Computed values

compound	method	remark	electron barrier [eV]	hole barrier [eV]
cubic Ir3Ge7 (110)/wurtzite-derived Mg2PN3 (100) interface	r²SCAN+rVV10 with HSE06 band edges	this method failed a lab check: a barrier's change between two metals on one substrate	2.94	2.21